{"formula": "cubic Rb2Pb2O3", "sg": "I213, no. 199", "xc": "r2SCAN+rVV10", "volume [Å³ per atom]": 23}
{"formula": "orthorhombic Cu2Se3", "sg": "Fdd2, no. 43", "xc": "HSE", "magnetic moment [μB per atom]": 0.0}
{"formula": "hcp Hf(11-20) surface", "sg": "P63/mmc, no. 194", "xc": "r2SCAN+rVV10", "surface energy [J/m²]": 2.2}
{"formula": "rhombohedral MgGeF6", "sg": "R-3, no. 148", "xc": "r2SCAN+rVV10", "elongation of the equilibrium shape": 1.064, "flatness of the equilibrium shape": 1, "share of the equilibrium shape on its main form of face [%]": 97, "mean surface energy of the equilibrium shape [J/m²]": 0.60, "formation energy of a 5 nm particle [eV per atom]": -3.118, "sphericity of the equilibrium shape": 0.82}